Sc2In2AlN5 (space group R3m) (at 20 GPa) was studied in SCAN, where its directionally averaged hole effective mass (harmonic mean) equals 0.552 m_0.
Within r2SCAN+D3(BJ), Br$_{6}$C$_{6}$ (space group P2$_{1}$/c) (+1.5% biaxial (100) strain at constant perpendicular cell length) is found to have a directionally averaged hole effective mass (harmonic mean) of 2.094 m_0, an E(ε) − E(0) of 0.640 meV/atom and a direction-averaged in-plane stress σ$_{ip}$ (positive for tension) of 0.329 GPa.
Within mTASK, Cs2HgPo2 (space group C2/m) is found to have a directionally averaged hole effective mass (harmonic mean) of 0.663 m_0.
BIn$_{3}$N$_{8}$Y$_{4}$ (space group P3m1) (pressurized to 2.5 GPa) was studied in DFT-PBEsol (remark: doubtful: the gap is so narrow that the bands may be inverted), where its directionally averaged hole effective mass (harmonic mean) equals 4.284 m_0.
C$_{19}$Cr$_{2}$Fe$_{3}$O$_{19}$Sb$_{2}$ (space group P$\bar{1}$) (under uniaxial strain of -2% in the [010] direction) was studied in r2SCAN+rVV10 (remark: doubtful), where its directionally averaged hole effective mass (harmonic mean) equals 4.001 m_0.
N$_{2}$OTaY (space group Pmc2$_{1}$) (pressurized to 20 GPa) was studied in SOGGA, where its directionally averaged hole effective mass (harmonic mean) equals 0.609 m_0.
NO$_{2}$YZr (space group I2$_{1}$2$_{1}$2$_{1}$) was studied in mBJ, where its directionally averaged hole effective mass (harmonic mean) equals 1.191 m_0.
cinnabar-type mercury selenide (space group P3$_{2}$21) was studied in DFT (LDA), where its directionally averaged hole effective mass (harmonic mean) equals 0.831 m_0. When HgSe (zinc blende, F-43m) is measured, the hole mass is 0.78 m_e (single value).
Within HSE06+D3(BJ), C$_{2}$I$_{4}$O$_{2}$Pt$_{2}$ (space group C2/c) (ε$_{biax}$ = -1.5% in the (001) plane) (remark: doubtful) is found to have a directionally averaged hole effective mass (harmonic mean) of 1.963 m_0.
Ag$_{3}$ReSc$_{3}$Se$_{8}$ (space group R$\bar{3}$m) was studied in hybrid DFT (HSE06), where its directionally averaged hole effective mass (harmonic mean) equals 0.284 m_0 and its maximum atom-resolved spin moment equals 2.262 Bohr magnetons.
Within TASK, CCl$_{2}$La$_{2}$ (space group P$\bar{3}$m1) is found to have a directionally averaged hole effective mass (harmonic mean) of 2.468 m_0.
Bi$_{4}$Se$_{8}$Si (space group F$\bar{4}$3m) was studied in DFT-PBEsol, where its directionally averaged hole effective mass (harmonic mean) equals 0.616 m_0.
Within DFT (r2SCAN), Cl$_{6}$RaSn (space group R$\bar{3}$) is found to have a directionally averaged hole effective mass (harmonic mean) of 2.023 m_0, a VRH shear modulus G of 12.13 GPa, a Hill-averaged Young's modulus of 31.08 GPa, an elastic tensor component C$_{11}$ of 31.67 GPa and an elastic tensor component C$_{12}$ of 13.70 GPa.
LaSSe$_{2}$Yb (space group Cmc2$_{1}$) (+2.25% uniaxial deformation along [010], cell otherwise fixed) was studied in DFT-PBEsol (remark: 4f levels left out), where its directionally averaged hole effective mass (harmonic mean) equals 0.490 m_0, its E(ε) − E(0) equals 3.234 meV/atom and its uniaxial tensile stress (negative in compression) equals 1.908 GPa.
Sr2Nb2O7 (space group Cmc21) (-1% uniaxial strain along [100]) was studied in DFT (r2SCAN) (remark: doubtful), where its directionally averaged hole effective mass (harmonic mean) equals 2.014 m_0.
LiAlSe2 (lithium aluminum diselenide) (space group R3m) was studied in vdW-DF-cx, where its directionally averaged hole effective mass (harmonic mean) equals 0.687 m_0.
Within MGGAC, C$_{2}$CaO$_{6}$Sn (space group R$\bar{3}$) (ε$_{biax}$ = -1.5% in the (0001) plane) is found to have a directionally averaged hole effective mass (harmonic mean) of 3.335 m_0.
H$_{2}$IK (space group P2$_{1}$/m) was studied in rev-vdW-DF2, where its directionally averaged hole effective mass (harmonic mean) equals 1.445 m_0.
Within r2SCAN+D3(BJ), Ge$_{2}$H$_{2}$S$_{3}$ (space group R$\bar{3}$) (ε$_{biax}$ = -1.5% in the (0001) plane) (remark: doubtful: two programs disagree under rev-vdW-DF2) is found to have a directionally averaged hole effective mass (harmonic mean) of 6.224 m_0.
Within DFT (r2SCAN), C4H7I2NS2 (space group Cc) is found to have a directionally averaged hole effective mass (harmonic mean) of 3.798 m_0.
Al$_{2}$GeSe (space group I$\bar{4}$2d) was studied in DFT (LDA), where its directionally averaged hole effective mass (harmonic mean) equals 0.520 m_0.
Ag2ZnSiS4 (space group Pc) (at 6 GPa) was studied in DFT-PBEsol, where its directionally averaged hole effective mass (harmonic mean) equals 0.701 m_0.
Within DFT (r2SCAN), Ag2MgSiTe4 (space group I-4) is found to have a directionally averaged hole effective mass (harmonic mean) of 0.355 m_0.
Ba$_{2}$CdN$_{2}$ (space group I4/mmm) (under uniaxial strain of +0.5% in the [110] direction) was studied in GLLB-SC (remark: doubtful), where its directionally averaged hole effective mass (harmonic mean) equals 0.901 m_0.